First-principles data

VSi4 (Im-3m)
functional: mBEEF
density of states within about 0.2 eV of the Fermi energy: 0.465 states/eV per atom

VSSe (Cm)
functional: rev-vdW-DF2
density of states within about 0.2 eV of the Fermi energy: 0.585 states/eV per atom
spin polarization near EF: -35.08 %
maximum local spin moment: 0.714 μ_B

Pb2CSn (Ama2)
functional: HSE06 hybrid DFT
density of states within about 0.2 eV of the Fermi energy: 0.270 states/eV per atom

HfWAg (P4/nmm), on the lattice of HfTaAg
functional: r²SCAN-L
density of states within about 0.2 eV of the Fermi energy: 0.459 states/eV per atom